Computed values

Fe3Rh [P4/mmm], (211) surface | DFT (r2SCAN) | workfunction 4.32 eV
(112̄0) delta-Pd₂Al₃ surface [#164] | r2SCAN+rVV10 | workfunction 4.83 eV
Ta5W4 [I4/mmm], (211) surface | DFT (r2SCAN) | workfunction 4.32 eV
(101̄2) MgIr₂ surface [#194] | DFT (PBEsol) | workfunction 4.58 eV